Computed values

| crystal | space group | case | method | remark | magnetic moment [μB/atom] |
|---|---|---|---|---|---|
| Co2PdPtNi4 | P2/m | (1+1) SL | PW91 | - | 0.84 |
| Ta2WCo | Fm-3m | - | DFT-LDA | - | 0.21 |
| Hf2Zr2NbVN6 | P3m1 | 1 + 1 superlattice | DFT (PBE) | not the ground state | 0.03 |
| Li2VSeS | Cmm2 | 2 + 2 superlattice | DFT (PBE) | - | 0.48 |
| Mn2AsP | P21/c | 2 + 2 superlattice | DFT (PBEsol) | doubtful | 0.67 |
| CoPt2Ni2 | R3m | - | DFT (PBEsol) | - | 0.73 |
| W2ReMoSe8 | P-6m2 | (2+2) SL | PBE+D3(BJ) | - | 0.03 |
| VAsBr | - | ultrathin sheet, bilayer, 180° twist, As on top of V | DFT-LDA | - | 0.16 |